First-principles data

| formula | experiment | functional | calculated energy band gap [eV] |
|---|---|---|---|
| CdTe | band gap 1.5 eV (bulk) | DD-RSH-CAM with spin-orbit coupling | 1.7 |